Computed values

ordered Mg0.25Hg0.75S0.5Se0.5 in Cm, monoclinic / PET-OMAD-S (machine-learned potential) / atomic volume: 26.3 Å³/atom
Ag3LiCl4 in P-43m, cubic, -3% biaxial strain in (001), no Poisson relaxation / GFN1-xTB (tight binding) / theoretical direct gap E_g,dir: 3.067 eV
ordered LiCd0.5Zn0.5F3 in R3, rhombohedral / PBE (remark: doubtful) / hole conductivity effective mass (directional harmonic mean): 3.391 mₑ
ordered TiTaSi1.5Ge0.5 in Pmm2, orthorhombic, under biaxial strain of +1.2% in the (001) plane / PBE / theoretical bandgap energy: 0.00 eV
ordered TlCl0.5I0.5, isolated sheet / LDA (remark: without LO-TO splitting) / maximum zone-center phonon frequency (no LO-TO splitting): 153 1/cm
ordered Ga0.2Al0.8P0.2As0.8 in R3m, rhombohedral, under biaxial strain of +1% in the (0001) plane / PBE / lowest Γ-point phonon frequency excluding acoustic modes (imaginary reported as negative): 49.91 1/cm
hexagonal GaP / PBE+D3 / average electron effective mass: 0.18 mₑ [experiment: GaP (F-43m): electron mass 0.25 m_e (n-type, cyclotron mass, B along [100], pulsed-field cyclotron resonance)]
In3AlO6 in R3 / PBE / atomic volume: 12.0 Å³/atom
ordered ZrCoP0.5Sb0.5 in R3m, rhombohedral / PET-OMat-S (machine-learned potential) (remark: without LO-TO splitting) / maximum zone-center phonon frequency (no LO-TO splitting): 290 1/cm
AgKCsSbCl6 in F-43m, cubic / PBE / average electron effective mass: 0.35 mₑ
ordered NbS0.5Se0.5Te in P3m1, trigonal / PBEsol / DOS within ~0.2 eV of E_F: 1.110 states/eV per atom
MnCdK2F6 in P4/mmm, tetragonal / PBE+U / atomic volume: 16.7 Å³/atom
ordered Sc0.5In0.5N in C2/m, monoclinic / SevenNet-l3i5+D3(BJ) (machine-learned potential) / atomic volume: 12.0 Å³/atom
Zr3NbO8 in Pmmm / LAK (remark: doubtful: it includes the strain energy of another functional's geometry) / enthalpy of formation: -3.46 eV atom⁻¹
NbRuO4 in Cmmm, orthorhombic / PBE / DOS within ~0.2 eV of E_F: 0.652 states/eV per atom / maximum local spin moment: 0.004 μB
LiNaSO in P3m1, trigonal / PBE / volumetric mass density: 1.903 g/cc / mean nearest-neighbour distance: 2.030 Å / a: 4.042 Å / c-axis length: 9.620 Å / average distance from the Na site to its first coordination shell: 2.821 Å